DFT results

Task: estimate the r2SCAN result for LiCu2NbS4 [I-4].
Answer: density 3.79 g/cm³, energy above competing phases 51 meV/atom and cohesive energy 4.33 eV/atom

Task: estimate the r2SCAN+U+rVV10 result for KMnCl3 [Pnma] (remark: the magnetic order is undecided).
Answer: largest atomic moment 4.43 μB, magnetisation 0.00 T and lead of parallel spins over the best other order 0.0 meV per magnetic atom
In the lab, it shows an ordered moment of 4.6 μB (α, for Mn).

Q: What does r2SCAN+rVV10 give for TlAgHgTe2 [I-4m2]?
A: The density is 8.70 g/cm³, the energy above competing phases is 49 meV/atom and the cohesive energy is 2.42 eV/atom.

Q: What does r2SCAN+U give for CaFe2O4 [C2221]?
A: The density is 3.38 g/cm³ and the energy above competing phases is 103 meV/atom.
As measured, CaFe2O4 (Pnma) has a density of 4.81 g/cm³.

Q: What does r2SCAN+U give for Li2CoCrO4 [R-3m]?
A: The density is 4.66 g/cm³ and the energy above competing phases is 38 meV/atom.

Q: What does r2SCAN give for Lu2Pd4TlBi [P4/mmm]?
A: The formation energy is -0.71 eV per atom.

Q: What does r2SCAN+U give for Cs2CrI3Br [Fmm2]?
A: The density is 3.62 g/cm³ and the energy above competing phases is 32 meV/atom.

Q: What does r2SCAN give for KNaFeO(PO4) [P21/m]?
A: The formation energy is -2.21 eV per atom.

Task: estimate the r2SCAN result for FeCoIrGa [F-43m].
Answer: largest atomic moment 3.20 μB, magnetisation 1.14 T, size of the spin polarisation at Fermi level 88 % and lead of parallel spins over the best other order 204 meV per magnetic atom

Q: What does HSE06 give for cubic Gd2O3?
A: The largest atomic moment is 6.88 μB, the magnetisation is 0.00 T and the lead of parallel spins over the best other order is -3 meV per magnetic atom.

Task: estimate the an optimally tuned hybrid (PBE-based) result for NaLiGeF6 [R3].
Answer: tuned share of exact exchange at short range 44.4 % and spread of the Wannier function that it's tuned on 0.94 Å²

Task: estimate the r2SCAN+U result for K2LiCoF6 [Fm-3m].
Answer: largest atomic moment 3.15 μB, magnetisation 0.00 T and lead of parallel spins over the best other order -2 meV per magnetic atom

Task: estimate the r2SCAN+U result for Li2FeGeO4 [I212121].
Answer: formation energy -2.01 eV per atom

Task: estimate the HSE06 result for LaAcSeS2 [Pnma].
Answer: calculated band gap 1.73 eV

Q: What does r2SCAN give for TaN [I41md] (spin polarisation off)?
A: The formation energy is -1.30 eV per atom.
In experiments on TaN (phase not stated), the formation enthalpy is -252.4 kJ/mol (298 K).

Q: What does PBE give for BaPtTe [P63/mmc]?
A: The calculated band gap is 0.00 eV.

Q: What does PBE give for AgCuF8 [C2/m]?
A: The largest atomic moment is 0.08 μB, the magnetisation is 0.03 T, the size of the spin polarisation at Fermi level is 64 % and the lead of parallel spins over the best other order is 10 meV per magnetic atom.

Task: estimate the PBEsol+DMFT at 600 K result for Sr3NiH2O3 [P4/mmm] (double counting: following, kelvin: 600).
Answer: magnetic ions' share of the states at the poorer edge of the gap by DMFT, taken as 0 if there is no gap or a wide band sets it 0.0 %

Task: estimate the HSE06 result for Sr2MgP2 [Pnma].
Answer: calculated band gap 1.91 eV

Task: estimate the HSE06 result for In2Po2Te [R3m].
Answer: calculated least direct gap 0.41 eV

Q: What does r2SCAN give for LiIrF6 [R-3]?
A: The largest atomic moment is 0.90 μB and the magnetisation is 0.00 T.

Task: estimate the r2SCAN result for MgNiO2(OH)2 [Pm] (no spin).
Answer: volume 7.5 Å³ per atom

Q: What does r2SCAN give for Cs3SrTlPb3 [Cmc21]?
A: The density is 5.66 g/cm³, the energy above competing phases is 25 meV/atom and the cohesive energy is 2.21 eV/atom.

Q: What does r2SCAN+D3 give for (CH4N2)(C2N2S4) [P1]?
A: The volume is 15.3 Å³ per atom.